dissociation of adsorbed HCN into adsorbed CH and N on Ru(101̄1) / rev-vdW-DF2 / C-N distance in the transition state (breaking bond): 1.80 Å / magnitude of the transition state's imaginary frequency (rigid slab): 477 cm-1 / net Bader charge on the adsorbate in the transition state: -1.12 e / zero-point correction to the forward barrier: -0.07 eV